Q: What does r2SCAN give for Sc3Co2Sn4 (C2/m)?
A: The occupation n_3d per Sc atom is 1.9, the occupied Sc 3d band centre relative to EF is -1.79 eV, the occupation n_3d per Co atom is 7.9, the occupied Co 3d band centre relative to EF is -2.10 eV, the occupation n_5s per Sn atom is 1.4 and the occupied Sn 5s band centre relative to EF is -7.93 eV.

Q: What does r2SCAN give for Ni8Pt3Ga (Cm)?
A: The occupation n_3d per Ni atom is 8.8, the occupied Ni 3d band centre relative to EF is -2.12 eV, the occupation n_5d per Pt atom is 9.0, the occupied Pt 5d band centre relative to EF is -3.92 eV, the occupation n_4s per Ga atom is 1.2 and the occupied Ga 4s band centre relative to EF is -7.83 eV.

Q: What does r2SCAN give for Y2Pt3Al4Si (P-4m2)?
A: The occupation n_4d per Y atom is 2.0, the occupied Y 4d band centre relative to EF is -2.53 eV, the occupation n_5d per Pt atom is 9.0, the occupied Pt 5d band centre relative to EF is -4.01 eV, the occupation n_3p per Al atom is 2.2 and the occupied Al 3p band centre relative to EF is -3.64 eV.

Task: estimate the r2SCAN result for TaPd4Cu (C2/m).
Answer: occupation n_5d per Ta atom 3.7, occupied Ta 5d band centre relative to EF -3.43 eV, occupation n_4d per Pd atom 9.3, occupied Pd 4d band centre relative to EF -3.32 eV, occupation n_3d per Cu atom 9.7 and occupied Cu 3d band centre relative to EF -2.70 eV

Task: estimate the r2SCAN+rVV10 result for C5H7Br2ClN2O (P2_1/c).
Answer: occupation n_2p per C atom 2.4, centre of gravity of the occupied C 2p states with respect to the top of the valence band -5.67 eV, occupation n_1s per H atom 0.5, centre of gravity of the occupied H 1s states with respect to the top of the valence band -7.21 eV, occupation n_2p per O atom 5.0 and centre of gravity of the occupied O 2p states with respect to the top of the valence band -4.32 eV

Task: estimate the r2SCAN result for Mg3PdAg (Cmcm).
Answer: occupation n_4d per Pd atom 9.7, occupied Pd 4d band centre relative to EF -3.08 eV, occupation n_4d per Ag atom 9.9 and occupied Ag 4d band centre relative to EF -5.54 eV

Q: What does r2SCAN+rVV10 give for Au2SiTe4 (I-42m)?
A: The occupation n_5d per Au atom is 9.7, the occupied Au 5d band centre relative to EF is -4.36 eV, the occupation n_3p per Si atom is 2.5, the occupation n_5s per Te atom is 1.8, the occupied Te 5s band centre relative to EF is -11.48 eV and the occupation n_5p per Te atom is 4.3.

Task: estimate the r2SCAN result for LaAlF6 (Fm-3m).
Answer: occupation n_2p per F atom 5.6 and centre of gravity of the occupied F 2p states with respect to the top of the valence band -1.31 eV

Task: estimate the r2SCAN result for FeB-type MnB (Pnma).
Answer: occupation n_3d per Mn atom 5.8, occupied Mn 3d band centre relative to EF -2.52 eV, occupation n_2p per B atom 2.7 and occupied B 2p band centre relative to EF -5.15 eV

Q: What does r2SCAN+rVV10 give for C8H13NO3S (P2_1)?
A: The occupation n_2p per C atom is 2.9, the centre of gravity of the occupied C 2p states with respect to the top of the valence band is -4.49 eV, the occupation n_1s per H atom is 0.7, the centre of gravity of the occupied H 1s states with respect to the top of the valence band is -4.80 eV, the occupation n_2p per O atom is 4.6 and the centre of gravity of the occupied O 2p states with respect to the top of the valence band is -3.80 eV.

Q: What does r2SCAN+rVV10 give for CsEr6CI12 (R-3)?
A: The occupation n_5p per Cs atom is 6.0, the centre of gravity of the occupied Cs 5p states with respect to the top of the valence band is -9.66 eV, the occupation n_5d per Er atom is 2.1, the occupation n_2p per C atom is 3.3, the centre of gravity of the occupied C 2p states with respect to the top of the valence band is -2.55 eV and the occupation n_5p per I atom is 5.3.

Q: What does r2SCAN+rVV10 give for Ba10Bi4O3 (I4/mmm)?
A: The occupation n_2p per O atom is 5.3 and the occupied O 2p band centre relative to EF is -4.36 eV.